First-principles data

1. ThCr2Si2-type SrRh2As2, +3.6% strain along the [001] axis, no transverse cell relaxation: DFT (PBEsol) calculated band gap 0.00 eV
2. Rb2InBiCl6 (R3): rVV10 calculated band gap 2.25 eV
3. rock-salt cadmium(II) oxide, +1.6% biaxial (001) strain at constant perpendicular cell length: hybrid DFT (HSE06) (remark: doubtful) calculated band gap 0.77 eV; vs measured: CdO (Fm-3m): optical gap = 2.3 eV (undoped)
4. La2Sc3In2N7 (R3m), using the Y2Sc3In2N7 cell parameters: RS-DDH+SOC calculated band gap 1.05 eV
5. TaNb3C2Sb2 (P3m1): DFT (LDA) calculated band gap 0.00 eV
6. MgCdPb2Sb4 (I-4): HSEsol+SOC calculated band gap 0.00 eV
7. Au2TlBiCl6 (R-3): hybrid DFT (HSE06) calculated band gap 3.31 eV
8. Bi3SbS3Te3 (Pm): HSE06+D3(BJ) calculated band gap 0.58 eV